{"compound": "isolated Ru adatom on Cu(111) whose top layer contains Bi at a fraction of 1/4", "method": "transition-state theory on r2SCAN+rVV10", "remark": "not checked against measurements; the adatom is metastable, as it's lower once it enters or rearranges the surface; functionals disagree on its spin; the added element's arrangement is assumed; the prefactor is assumed, and may be tenfold off", "rate constant k_ex(25 °C) per path for exchange with a surface atom [s⁻¹]": 0.00065, "rate constant k_ex(100 °C) per path for exchange with a surface atom [s⁻¹]": 0.88, "rate constant k_ex(250 °C) per path for exchange with a surface atom [s⁻¹]": 3300, "rate constant k_ex(400 °C) per path for exchange with a surface atom [s⁻¹]": 320000}
{"compound": "Mo self-adatom on Mo(110) with 25 at.% Ni in the outermost layer", "method": "transition-state theory on r2SCAN+rVV10", "remark": "not checked against measurements; the added element's arrangement is assumed; the prefactor is assumed, and may be tenfold off", "rate constant k_ex(25 °C) per path for exchange with a surface atom [s⁻¹]": 1.3e-06, "rate constant k_ex(100 °C) per path for exchange with a surface atom [s⁻¹]": 0.0063, "rate constant k_ex(250 °C) per path for exchange with a surface atom [s⁻¹]": 100, "rate constant k_ex(400 °C) per path for exchange with a surface atom [s⁻¹]": 22000}
{"compound": "W self-adatom on W(110) with 25 at.% Ge in the outermost layer", "method": "transition-state theory on r2SCAN+rVV10", "remark": "not checked against measurements; the added element's arrangement is assumed; the prefactor is assumed, and may be tenfold off", "rate constant k_ex(25 °C) per path for exchange with a surface atom [s⁻¹]": 4.4e+08, "rate constant k_ex(100 °C) per path for exchange with a surface atom [s⁻¹]": 2.4e+09, "rate constant k_ex(250 °C) per path for exchange with a surface atom [s⁻¹]": 1.7e+10, "rate constant k_ex(400 °C) per path for exchange with a surface atom [s⁻¹]": 5.2e+10}
{"compound": "Ru self-adatom on Ru(0001) with 25 at.% Ge in the outermost layer", "method": "transition-state theory on RPBE with PBEsol's prefactor", "remark": "not checked against measurements; the added element's arrangement is assumed; the prefactor is assumed, and may be tenfold off", "rate constant k_ex(25 °C) per path for exchange with a surface atom [s⁻¹]": 26, "rate constant k_ex(100 °C) per path for exchange with a surface atom [s⁻¹]": 4600, "rate constant k_ex(250 °C) per path for exchange with a surface atom [s⁻¹]": 1.7e+06, "rate constant k_ex(400 °C) per path for exchange with a surface atom [s⁻¹]": 4.5e+07}
{"compound": "single Mo adatom on 1 ML pseudomorphic Mo/Ta(110)", "method": "transition-state theory on RPBE with r2SCAN+rVV10's prefactor", "remark": "not checked against measurements; the added element's arrangement is assumed; the prefactor is assumed, and may be tenfold off", "rate constant k_ex(25 °C) per path for exchange with a surface atom [s⁻¹]": 2.6e-10, "rate constant k_ex(100 °C) per path for exchange with a surface atom [s⁻¹]": 6.1e-06, "rate constant k_ex(250 °C) per path for exchange with a surface atom [s⁻¹]": 0.59, "rate constant k_ex(400 °C) per path for exchange with a surface atom [s⁻¹]": 340}